First-principles data

CuPt2O3 (C2/m); r2SCAN; density 12.04 g/cm³; energy above competing phases 55 meV/atom; cohesive energy 4.52 eV/atom; states at Fermi level 0.27 per eV per atom